Calculated properties

BCl<sub>3</sub> adsorbed on the Ru(0001) surface by rev-vdW-DF2 → ΔZPVE on adsorption -0.02 eV, net atoms-in-molecules (AIM) charge of the adsorbate -0.52 e, work function change upon adsorption at one adsorbate per 1.02 nm² -0.33 eV, highest harmonic vibrational frequency of the adsorbate 529 cm^-1
HCl adsorbed on the Mo(321) surface by rev-vdW-DF2 (remark: some starts fell apart, so it may be short-lived) → ΔZPVE on adsorption 0.03 eV, net atoms-in-molecules (AIM) charge of the adsorbate -0.06 e, work function change upon adsorption at one adsorbate per 1.11 nm² -0.61 eV, highest harmonic vibrational frequency of the adsorbate 2438 cm^-1
C<sub>2</sub>H<sub>4</sub>* on tetragonal MoSi<sub>2</sub>(110) (Mo/Si termination) by rev-vdW-DF2 → ΔZPVE on adsorption 0.01 eV, net atoms-in-molecules (AIM) charge of the adsorbate -1.30 e, work function change upon adsorption at one adsorbate per 1.25 nm² -0.29 eV, highest harmonic vibrational frequency of the adsorbate 2924 cm^-1